DFT results

## Al2NbTi [P4/mmm, no. 123], 1 + 1 superlattice
PET-OMat-S (machine-learned potential) results
mean atomic volume: 16.6 Å^3/atom

## Al2Ru3W [Cmmm, no. 65]
r2SCAN results
mean atomic volume: 13.9 Å^3/atom

## BCCr4 [P4/nbm, no. 125], 1 + 1 superlattice
PBEsol results
mean atomic volume: 8.9 Å^3/atom

## ordered CuAl0.5Ga0.5S2 [P2221, no. 17], 2 + 2 superlattice
PBEsol results
mean atomic volume: 18.2 Å^3/atom

## ordered Ru2Si0.5Ge0.5 [Pmc21, no. 26], 1 + 1 superlattice
r²SCAN+D3(BJ) results
mean atomic volume: 13.2 Å^3/atom

## UNiP2 [P4/nmm]
PBEsol results
mean atomic volume: 15.3 Å^3/atom

## AsHfPRh2 [P3m1, no. 156], 1 + 1 superlattice
PBEsol results
mean atomic volume: 16.1 Å^3/atom

## GaLaNPt [P4/nmm, no. 129]
r2SCAN results
mean atomic volume: 17.7 Å^3/atom

## Ta3Zn [Pm-3n, no. 223]
r2SCAN results
mean atomic volume: 17.1 Å^3/atom

## ordered Sn0.5Ge0.5Se2 [P2221, no. 17], 2 + 2 superlattice
MACE-MPA-0+D3(BJ) (machine-learned potential) results
mean atomic volume: 28.0 Å^3/atom

## LaYCd6 [P4/nmm], 2 + 2 superlattice
HSE06 results
mean atomic volume: 24.2 Å^3/atom

## ordered Ta3Al0.5Ga0.5 [Amm2, no. 38], 1 + 1 superlattice
r2SCAN results
mean atomic volume: 17.3 Å^3/atom

## ordered InSe0.5S0.5 [P4/nmm, no. 129], 4 + 4 superlattice
HSE06 results
mean atomic volume: 23.9 Å^3/atom

## Ge2Y [I41/amd, no. 141]
PET-OMat-S (machine-learned potential) results
mean atomic volume: 22.0 Å^3/atom

## Mg2Pd3Ta [P4/mmm, no. 123]
r2SCAN results
mean atomic volume: 15.7 Å^3/atom

## V2IrRh [Cmmm], 2 + 2 superlattice
r²SCAN+SOC results
mean atomic volume: 13.5 Å^3/atom